Computed values

We ran HSE06 on trigonal ordered Na0.5Li2.5Bi (P3m1) (in the unit cell of NaLi5Sb2) and found that its theoretical minimum direct band gap is 1.242 eV.
We ran PBEsol+D3(BJ) on InGaAl3As5 (R3m) (+1.5% biaxial strain in the (0001) plane) and found that its theoretical minimum direct band gap is 0.266 eV.
We ran HSE06@PBE on Sr2NbInO6 (Fm-3m) (at 4.5 GPa) and found that its theoretical minimum direct band gap is 5.727 eV.
When GeSi2 (P3m1) is calculated with GW (G0W0@PBE), the theoretical minimum direct band gap is 1.736 eV.
When LiSbO3 (R-3) is calculated with HSE06@PBE, the theoretical minimum direct band gap is 4.680 eV.
We ran PBE+D3(BJ) on 2H-CuAlO2 (P63/mmc) and found that its theoretical minimum direct band gap is 2.756 eV.
When cubic BTO ((001) plane strained biaxially by -1.6%) is calculated with PBEsol, the theoretical minimum direct band gap is 1.859 eV. In experiments on unstrained BaTiO3 (Pm-3m), the band gap is 3.41 eV (thermal gap from high-temperature equilibrium conductivity (above 600 C), conductivity minimum vs PO2).
When Al2O3 (R-3) (-1% uniaxial strain along [0001]) is calculated with HSE06, the theoretical minimum direct band gap is 7.786 eV. In experiments on unstrained Al2O3 (sapphire, R-3c), the band gap is 9.0 eV.
We ran HSE06 on CaLuScTe2Se2 (P2/m) and found that its theoretical minimum direct band gap is 1.308 eV.
We ran HSE06@PBE on trigonal InGaAl4N6 (P3m1) and found that its theoretical minimum direct band gap is 2.613 eV.
We ran PBE0@PBE on trigonal MgZn3S2Se2 (P3m1) (uniaxially strained by +2% along [1-100]) and found that its theoretical minimum direct band gap is 3.316 eV.
We ran vdW-DF-cx on tetragonal strontium lanthanum gallate (I4mm) ((110) plane strained biaxially by +1.5%) and found that its theoretical minimum direct band gap is 3.472 eV.
When tetragonal InGaAl2P4 (P-42m) (uniaxially strained by -3.6% along [001]) is calculated with GW (G0W0@PBE), the theoretical minimum direct band gap is 2.115 eV.
We ran HSE06@PBE on 4H-zinc sulphide and found that its theoretical minimum direct band gap is 3.174 eV. Experimentally, ZnS (P63mc) has a band gap of 3.85 eV (4H).
We ran revPBE on trigonal ordered Cd0.5Zn0.5S (P3m1) and found that its theoretical minimum direct band gap is 1.490 eV.
We ran HSE06@PBE on InAlP2 (P3m1) (-0.5% biaxial strain in the (0001) plane) and found that its theoretical minimum direct band gap is 2.048 eV. Experiment gives Al0.5In0.5P (alloy, F-43m) a smallest direct gap of 2.61 eV (film, 6e+17 carriers per cm³, p-type cladding layer in laser structure, photoreflectance).